Calculated properties

compound; space group; theory; result
YPd9Sn2; P4/mmm; r2SCAN; "elastic stiffness C11 215 GPa; elastic stiffness C12 123 GPa; elastic stiffness C13 128 GPa; elastic stiffness C33 214 GPa; elastic stiffness C44 76.8 GPa; elastic stiffness C66 70.5 GPa"
SrCuAs₂; Cmcm; r2SCAN; "average net Bader charge per Sr atom 1.43 e; average net Bader charge per Cu atom 0.08 e; average net Bader charge per As atom -0.76 e"
ordered LaAuSn₀.₅Si₀.₅; P3m1; r2SCAN; electronic density of states at the Fermi level N(E_F) 0.34 per eV per atom
Zn4TeSe3; R3m; r2SCAN+rVV10; "number of electrons in occupied 3d states per Zn atom 10; centre of gravity of the occupied Zn 3d states with respect to the top of the valence band -7.17 eV; number of electrons in occupied 5s states per Te atom 1.9; centre of gravity of the occupied Te 5s states with respect to the top of the valence band -11.38 eV; number of electrons in occupied 5p states per Te atom 5.1; centre of gravity of the occupied Te 5p states with respect to the top of the valence band -2.65 eV"
Zr₂Cu₂Al; Cmmm; r2SCAN; "elastic stiffness C11 201 GPa; elastic stiffness C12 87.2 GPa; elastic stiffness C13 107 GPa; elastic stiffness C22 218 GPa; elastic stiffness C23 95.2 GPa; elastic stiffness C33 124 GPa"
VMoB3; Cmcm; r2SCAN; "optical reflectivity R at 450 nm 46 %; optical reflectivity R at 550 nm 55 %; optical reflectivity R at 633 nm 61 %; optical reflectivity R at 650 nm 62 %"
La₂Ir₃CuSn₄; P-4m2; r2SCAN; "average Bader volume of La 22.5 Å^3; average Bader volume of Ir 26.1 Å^3; average Bader volume of Cu 16.4 Å^3; average Bader volume of Sn 20.2 Å^3"
CsTe₄Se₂; P1; r2SCAN+rVV10; ΔH_f -0.3 eV atom⁻¹
La2Ni3SnGe4; P-4m2; r2SCAN; "average net Bader charge per La atom 1.49 e; average net Bader charge per Ni atom -0.42 e; average net Bader charge per Sn atom 0.09 e; average net Bader charge per Ge atom -0.46 e"
In₅As₃S₃; Pmm2; r2SCAN+rVV10; "average Bader volume of In 21.6 Å^3; average Bader volume of As 32.0 Å^3; average Bader volume of S 34.5 Å^3"
TiPtSi; Pnma; r2SCAN; "real part of the dielectric function at 633 nm 3.4; imaginary part of the dielectric function at 633 nm 23"
In₂TeSe₂; C2/m; r2SCAN + spin-orbit coupling; "SOC-induced valence-band spin splitting 0.00 meV; VB spin-splitting coefficient α 0.00 eV Å; conduction-electron spin splitting 0.00 meV; conduction-band spin-splitting coefficient α 0.00 eV Å"